With r2SCAN, we obtain for Co2TiGe (Fm-3m, cubic) an energy of the cheapest swap of two unlike atoms of 2.73 eV. Calculations on VCu2 (I4/mmm, tetragonal) with r2SCAN yield a largest atomic moment of 1.30 μB, a magnetisation of 0.00 T, a size of the spin polarisation at Fermi level of 0.00 % and a lead of parallel spins over the best other order of -84 meV per magnetic atom. With RPBE, we obtain for the (110) surface of MoNi8 (I4/mmm) an adsorption energy of O by RPBE of 0.098 eV. Calculations on a (010)-oriented NdIrIn2 surface (Cmcm, orthorhombic) with RPBE yield an adsorption energy of H by RPBE of -0.20 eV, an adsorption energy of S by RPBE of -1.87 eV and an adsorption energy of H less that of S by RPBE of 1.66 eV. With the study of a defect (r²SCAN, along one configuration coordinate), we obtain for a Na substitutional on Ca in CaGeN2 (Pbca, orthorhombic) a defect's Huang-Rhys factor of 10.0 and a room-temperature width of the acceptor's emission band of 0.491 eV. With r²SCAN+U, we obtain for Y2MoO6 (P212121, orthorhombic) (element: O, face: (1 0 1)) an energy of a vacancy of O in a face of 1.63 eV. With r²SCAN+rVV10, we obtain for Ca2Bi2Se5 (P-3m1, trigonal) an energy of formation of -1.27 eV per atom. Calculations on a (114)-oriented MgCu2Ge2 surface (I4/mmm, tetragonal) with r2SCAN yield a surface energy of 0.79 J/m². With r²SCAN+U, we obtain for Sr16IrV7O32 (P4/mmm) a largest atomic moment of 0.79 μB, a magnetisation of 0.03 T and a lead of parallel spins over the best other order of -8 meV per magnetic atom. Calculations on La2NiO4 (Cmce, orthorhombic) with r2SCAN yield a density of 7.02 g/cm³, an energy above competing phases of -5 meV/atom and a cohesive energy of 6.38 eV/atom. In the lab, La2NiO4 (Fmmm) shows a density of 7.02 g/cm³ (powder, 298 K, from literature cell parameters, X-ray density). With r2SCAN, we obtain for PaGeAs (I4/mmm, tetragonal) an energy of the cheapest swap of two unlike atoms of 0.85 eV. With r²SCAN+rVV10, we obtain for AlTaBr8 (Cmcm, orthorhombic) a net moment of 0.00 μB per atom. With r²SCAN+rVV10, we obtain for BaCu2Al3 (Cmcm, orthorhombic) a net moment of 0.00 μB per atom. Calculations on CaAs2O6 (P-31m) (no spin) with r²SCAN+U yield an energy of formation of -2.03 eV per atom. With r2SCAN, we obtain for RbK2ScV2O8 (P-3m1, trigonal) a shear modulus of 37 GPa and a Young's modulus of 91 GPa. Calculations on RbAgZrS3 (P21/m, monoclinic) with HSE06 yield a calculated band gap of 1.68 eV.